Simulation summary

With LDA, we obtain for a neutral Se vacancy (site 3 of 4) in TlSbSe2 [P1] (32-atom cell, from the pure elements) (remark: doubtful: it includes the strain energy of another functional's geometry) an energy of formation of 1.5 eV.